1. Nb₂Sn₃Pb (Fdd2): optB88-vdW (remark: doubtful: it includes the strain energy of another functional's geometry) formation energy -0.1 eV per atom
2. SiSbSe3 (R-3), sheet, 2 layers: r2SCAN+D3(BJ)-ATM+SOC electron affinity 4.3 eV
3. SrMgPdSi₂ (100) surface (I4̄m2), 6.3 Å slab: mBEEF (remark: doubtful: it includes the strain energy of another functional's geometry) surface energy 1.1 J/m²
4. In6AsSb5 (P4mm), neutral As-on-Sb antisite (site 2 of 5), 24-atom cell: rMS-RPBEl density of states within about 0.4 eV of the Fermi level 0.414 states/eV per atom